{"compound": "aqueous cleavage of the Si-O bond of SiH(OSiH3)2-OSiH3 (a cluster model of hydrogen silsesquioxane) by acid hydrolysis with H3O⁺", "system": "associative attack at 1 molar etchant, with 3 more water molecules included explicitly", "method": "LC-ωPBE-D3(BJ)/SMD//B3LYP-D4", "remark": "this method missed its lab check; probably too high, as the hydronium must stay beside the bond", "ΔG‡(25 °C, largest rise from reactants or any earlier minimum) [kJ/mol]": 89.2, "log10 k (Eyring, per bond, k in s⁻¹, 25 °C, 1 M etchant)": -2.8}
{"compound": "α-cristobalite SiO2(101) slab terminated by 4.9 single Si–OH groups per nm² of surface", "system": "etch step (*O)3Si(CH3) + H2O(g) → (*O)3Si(OH) + CH4(g) (H2O replacing CH3), A_cell = 1.63 nm²", "method": "RPBE//r²SCAN+rVV10", "remark": "r2SCAN+rVV10 missed its lab check on barriers", "barrier height ΔE‡ above the adsorbed pre-reaction complex [eV]": 2.48, "ΔE_TS vs. isolated reactants [eV]": 2.10, "reverse barrier from the adsorbed products [eV]": 3.07}
{"compound": "gaseous H2CS⁻", "system": "doublet, anion of: thioformaldehyde", "method": "ωB97X-D3(BJ)", "net atomic charge of carbon in the Hirshfeld scheme [e]": -0.35, "net atomic charge of sulfur in the Hirshfeld scheme [e]": -0.61, "Hirshfeld charge on each H atom [e]": -0.02, "integrated spin density on the C atom (Hirshfeld partitioning)": 0.53, "integrated spin density on the S atom (Hirshfeld partitioning)": 0.39, "Hirshfeld spin population per H atom": 0.04}
{"compound": "amorphous 1:2:1 indium-gallium-zinc oxide", "system": "hydroxyl's O at interstitial H (charge -1; with two electrons trapped on metals)", "method": "r²SCAN ΔSCF", "remark": "a learned potential made the glass; some sites may ionize in a larger cell; most sites include a lasting rearrangement of the glass; most sites are probably less stable than at charge +1", "1σ spread of the O 1s core-level binding-energy shift over 16 sites [eV]": 0.56}
{"compound": "HfSiO4", "space_group": "No. 141", "system": "As_Si center", "method": "HSE06", "remark": "the host's gap may be too narrow; this method missed its lab check", "(−1/+1) thermodynamic transition level above the valence band edge [eV]": 4.48, "(−1/+1) thermodynamic transition level below the conduction band edge [eV]": 2.73}
{"compound": "p(2×2)-O/Ir(111) (0.25 ML, fcc hollow)", "system": "reacted XeF2 (split into Xe (on Ir) and 2 × F (on Ir)), coverage = 0.98/nm2", "method": "r²SCAN on r²SCAN+rVV10 geometries", "remark": "other products may be lower", "work function with the adsorbate present [eV]": 5.93}
{"compound": "H interstitial near the amorphous HfO2/amorphous InGa3Zn2O8 interface", "system": "3.4 Å deep in the amorphous HfO2 measured from interface #2, number of bonds: 1 to O for charge +1 e, 2 to Hf for charge -1 e", "method": "HSE06", "remark": "one site in one model", "net spin moment of the cell at charge +1 [μ_B]": 0.00, "closest-neighbor bond length of the H atom, to O, charge state +1 [angstrom]": 0.978, "Q(H) from IAO analysis, charge state +1 [e]": 0.37}
{"compound": "isolated neutral Ti–Co diatomic system", "system": "state: lowest found, energy reference: free atoms", "method": "scalar-relativistic MP2", "remark": "not checked against measurements; less sure, as one determinant describes the pair poorly; far from CCSD(T), as second order isn't enough", "pair interaction energy at an interatomic distance of 1.2 Å [eV]": 9.051, "pair interaction energy at an interatomic distance of 1.3 Å [eV]": 0.213, "pair interaction energy at an interatomic distance of 1.5 Å [eV]": -6.427, "pair interaction energy at an interatomic distance of 1.6 Å [eV]": -5.519}
{"compound": "reaction Rh(EtCp)(cod)* + O* → Rh(cyclo[CCH2CH2CHCHCH2CH2CH])(EtCp)* + OH* on Rh(211)", "system": "cod: 1,5-cyclooctadiene", "method": "harmonic transition-state theory on r²SCAN+rVV10//rev-vdW-DF2", "remark": "the same calculation in rev-vdW-DF2 missed its lab check on barriers; the barrier may be far too high, as the path may not begin at the reactant's lowest pose; the slab's lower magnetic state isn't used", "log10 of the forward reaction rate per site in s⁻¹ at unit coverages and 200 °C": 4.5, "log10 of the forward reaction rate per site in s⁻¹ at unit coverages and 300 °C": 5.9, "log10 of the forward reaction rate per site in s⁻¹ at unit coverages and 400 °C": 6.8, "log10 of the backward rate constant in site⁻¹ s⁻¹ at 300 °C and unit coverages": 0.5}
{"compound": "bare monoclinic-phase ZrO2 (-111) substrate", "system": "Cl atom (in AlCl2; bonded to Al) of reacted AlCl3 (split into AlCl2 (on O and Zr) and Cl (on Zr)), coverage = 0.75/nm2", "method": "r²SCAN on r²SCAN+rVV10 geometries", "remark": "other products may be lower", "Bader charge on Cl in the ground state [e]": -0.80, "Bader charge of Cl with the core hole (hole charge included) [e]": 0.04, "core-hole-induced increase in the adsorbate's Bader electron count (overestimates CT)": 0.17}
{"compound": "elementary step CH2C(CH2)NCH* + * → CH2C(CH2)N* + CH* on Si-terminated CoSi2(111)", "method": "harmonic transition-state theory on RPBE//rev-vdW-DF2", "base-10 logarithm of the forward reaction rate constant in s⁻¹ at 200 °C": 4.3, "base-10 logarithm of the forward reaction rate constant in s⁻¹ at 300 °C": 5.8, "base-10 logarithm of the forward reaction rate constant in s⁻¹ at 400 °C": 6.9, "log10 of the backward rate constant in site⁻¹ s⁻¹ at 300 °C and unit coverages": 7.7}
{"compound": "Ru2BaGe2", "space_group": "No. 70", "system": "r2SCAN-relaxed structure, a < b < c", "method": "LAK", "ρ₀λ product along a (constant mean free path approximation) [×10⁻¹⁶ Ω m²]": 57.0, "product of bulk resistivity and electron mean free path for current along b, with constant mean free path [×10⁻¹⁶ Ω m²]": 38.0, "resistivity–mean free path product for transport along c, constant-λ approximation [×10⁻¹⁶ Ω m²]": 104, "resistivity-mean free path product ρλ in the constant-λ approximation (from the orientationally averaged conductivity) [×10⁻¹⁶ Ω m²]": 56.0}
{"compound": "NiSi", "space_group": "No. 62", "system": "MnP-type, b < a < c, uniaxial tension along [100], all other stress components relaxed", "method": "RPBE", "remark": "not checked against measurements; not well converged with the k-mesh, so an early peak may not be real", "nominal tensile strain at the stress maximum [%]": 2.8}
{"compound": "gas-phase reaction ZrBr4 + H2O → ZrBr3(OH) + HBr", "method": "r²SCAN-D4//PBE0-D3(BJ)", "remark": "not checked against measurements; the saddle lies below the separated products; the barrier from the reactants' complex may be much higher", "enthalpy of activation, ΔH‡, at T = 298 K for a single step, with separated reactants as the zero of enthalpy [kJ/mol]": 13.6}
{"compound": "indium zinc oxide (amorphous, 1 In per 1 Zn)", "system": "O atom (bonded to 2 In and 2 Zn; 3.56 Å from the defect) at an O vacancy holding one H (charge +1; as H on metal; the missing O was bonded to 1 In and 3 Zn; nearest metals Zn at 1.7 Å, In at 2.2 Å, Zn at 2.4 Å, Zn at 2.5 Å and In at 3.3 Å)", "method": "LAK on r²SCAN geometries", "remark": "such values missed their lab check; a learned potential made the glass", "NQCC C_Q for ¹⁷O [MHz]": 2.44}
{"compound": "amorphous In2O3", "system": "O atom (bonded to 4 In at 2.10 to 2.30 Å), quenched, defect-free, sample ID 4", "method": "LAK on r²SCAN geometries", "remark": "such values missed their lab check; a learned potential made the glass", "NQCC C_Q for ¹⁷O [MHz]": 2.02}
{"compound": "dissociative electron attachment to gas-phase PtBr4 yielding PtBr3⁻ + Br", "method": "r²SCAN-D4//ωB97X-D3(BJ)", "remark": "not checked against measurements; a ground state's spin is unsure", "thermochemical threshold E_th(0 K) [eV]": -1.78}
{"compound": "reaction Al(Me-amd)* → Al* + Me-amd* on Ru(10-11)", "system": "Me-amd: N,N'-dimethylacetamidinate", "method": "harmonic transition-state theory on r²SCAN+rVV10//rev-vdW-DF2", "remark": "the same calculation in rev-vdW-DF2 missed its lab check on barriers", "base-10 logarithm of the forward reaction rate constant in s⁻¹ at 200 °C": 4.8, "base-10 logarithm of the forward reaction rate constant in s⁻¹ at 300 °C": 6.4, "base-10 logarithm of the forward reaction rate constant in s⁻¹ at 400 °C": 7.5, "log10 of the backward rate constant in site⁻¹ s⁻¹ at 300 °C and unit coverages": 4.4}
{"compound": "AlNi", "space_group": "No. 221", "system": "Cu_Al center", "method": "LAK + defect scattering theory", "remark": "not checked against measurements", "residual resistivity per atomic percent in the dilute limit [μΩ cm per at.%]": 1.58}
{"compound": "MgO", "space_group": "No. 225", "system": "V_O, zero net charge", "method": "PBEsol", "remark": "a lower structure may have been missed; this charge state may not be the stable one", "d(vac–Mg) for the 6 Mg atoms closest to the vacancy [angstrom]": 2.12}
{"compound": "gas-phase reaction MoH2Cp2 → MoCp2 + H2", "method": "RPBE//PBE0-D3(BJ)", "remark": "not checked against measurements", "molar enthalpy of reaction at 298 K [kJ/mol]": 93.6}
{"compound": "amorphous silicon oxycarbide with 9% C and no H (modelled as Si42C10O64)", "system": "reaction Si-O + HCl → Si-Cl + H-O of one molecule with one Si-O bond, at one 1.68 Å bond picked for a low product, with the attacked Si bonded to 3 O and 1 C, and the leaving O to 2 Si at an angle of 125° to the bond, before the molecule comes", "method": "r²SCAN+rVV10", "remark": "the glass is a bond-switching model", "Bader charge on the attacked Si atom [e]": 3.14, "q_Bader(leaving O) [e]": -1.61}
{"compound": "hydroxylated monoclinic HfO2(-111) slab carrying 2.3 bridging and 2.3 terminal OH groups per square nanometer", "system": "gain peak (mostly the O-H stretch of weakly hydrogen-bonded OH bonded to Hf; the higher in wavenumber of 2 such) in the infrared difference spectrum (after less before, reacting groups only, field normal to the surface, 20 cm-1 line width) of the step O-H* + HfI4 → O-HfI3* + HI, 1.3 nm² per periodic cell", "method": "r²SCAN+rVV10", "remark": "such values missed their lab check in r2SCAN+rVV10; the product may have lower forms", "harmonic vibrational frequency [cm⁻¹]": 3756}
{"compound": "wurtzite Ga0.75Sc0.25N with Lu on 12.5% of the cation sites", "system": "stress-free, one quasi-random Ga30Sc12Lu6N48 cell", "method": "r2SCAN", "remark": "the same calculation in r2SCAN+rVV10 missed its lab check", "ε_∞,⊥": 5.79, "electronic contribution-only relative permittivity ε_∞,33, 3 ∥ c": 5.99}
{"compound": "atomic H adsorbed on hydroxylated β-Ga2O3(010), with 5.8 terminal OH and 5.8 bridging OH per nm²", "system": "adsorbate loading of 0.73 per nm²", "method": "r²SCAN+rVV10", "remark": "a self-trapped state could be lower; the gap nearly closes, so it's sensitive to the cell and method", "shortest adsorbate–surface H–O distance [angstrom]": 0.97}
{"compound": "bare Mo(110)", "system": "reaction MoOCl4 → MoOCl3* + Cl* at a full inhibitor layer of (dimethylamino)trimethylsilane (bound by SiMe3(NMe2) → SiC5H14N* + ½ H2; 2.0 per nm²), less one molecule per cell,, 1.54 nm² cell, gas at 10 Pa", "method": "transition-state theory on rev-vdW-DF2//r²SCAN+rVV10", "remark": "not checked against measurements; an upper limit; with estimated vibrations", "log10 of the net rate per site in s⁻¹ at 250 °C, ignoring competing reactions": 4.2, "log10 of the net rate per site in s⁻¹ at 400 °C, ignoring competing reactions": 4.1, "log10 of the net rate per site in s⁻¹ at 550 °C, ignoring competing reactions": 4.1}
{"compound": "missing O atom with H added, near the boundary of amorphous Al2O3 on amorphous In3GaZn2O8", "system": "1.3 Å into the a-Al2O3 from interface 1", "method": "HSE06", "remark": "one site in one model; a nearby site is lower; a lower state of another sort isn't counted; a lower structure may be missing; the passivant doesn't stay bonded at the defect; binding against interstitial H probably comes from the glass's unlike sites, not an attraction; includes a wider rearrangement of the stack; its depth differs with its charge; not checked against measurements", "E_bind (> 0 if bound) relative to interstitial H 5.8 Å into amorphous Al2O3, E_F at mid-gap (a-In3GaZn2O8) [eV]": 1.22}
{"compound": "GaP", "space_group": "No. 216", "system": "Zn_Ga at the Ga core of the 90° Shockley partial dislocation, Burgers vector 1/6⟨112⟩, line along ⟨110⟩, glide plane (111), core structure: glide set, with the double-period reconstruction, one defect per 15.4 Å of line", "method": "r2SCAN", "distance between zinc and its closest atom in the bulk, charge -1 [angstrom]": 2.35, "Löwdin charge of Zn in the bulk, charge state -1 [e]": 1.29}
{"compound": "H/Si(001)-(2×1) (fully covered apart from the reacting sites)", "system": "band of the antisymmetric Si-H stretch of SiH2 bonded to two Si (one mode per cell) at the reacting site after the step Si2H6(g) → Si2H5* + H* (at the two atoms of one dimer (bare Si and bare Si)), 2.4 nm² per periodic cell", "method": "rev-vdW-DF2", "remark": "not checked against measurements; the product may have lower forms", "absolute IR intensity A per cell (E-field perpendicular to the surface) [km/mol]": 13}
{"compound": "Cu", "space_group": "No. 225", "system": "Mo impurity on the (111) surface, surface: unreconstructed (557), step type: A, terrace width: 12.4 Å, step length per Mo: 7.6 Å, substitution site: mid-terrace Cu (top layer)", "method": "r²SCAN+rVV10 on rescaled PBEsol geometries", "remark": "relaxed with another moment than this method's; a lower electronic state may be missing", "magnetic moment on the Mo atom [μ_B]": 1.9}
{"compound": "gaseous SiMe3(OtBu)", "system": "name: (tert-butoxy)trimethylsilane", "method": "binary-encounter-Bethe (BEB) theory on Hartree-Fock orbitals with an ωB97M-V threshold", "remark": "not checked against measurements", "electron-impact total ionization cross section (TICS) at 70 eV [Å²]": 23.3, "electron-impact total ionization cross section (TICS) at 100 eV [Å²]": 22.8, "electron-impact total ionization cross section (TICS) at 200 eV [Å²]": 18.2, "electron-impact total ionization cross section (TICS) at 500 eV [Å²]": 10.7, "electron-impact total ionization cross section (TICS) at 1000 eV [Å²]": 6.46}
{"compound": "amorphous 1:3:2 indium-gallium-zinc oxide", "system": "O atom (bonded to 1 Ga and 3 Zn; to 1 Ga and 2 Zn without the defect; 2.72 Å from the defect) at interstitial H (charge -1; as H on metal; nearest metals Ga at 1.6 Å, Zn at 2.0 Å, Ga at 2.6 Å, Ga at 2.9 Å and Ga at 3.0 Å)", "method": "r2SCAN", "remark": "such values missed their lab check; a learned potential made the glass; usually not the lowest form at this charge", "NQCC C_Q for ¹⁷O [MHz]": 3.36, "η (EFG)": 0.44}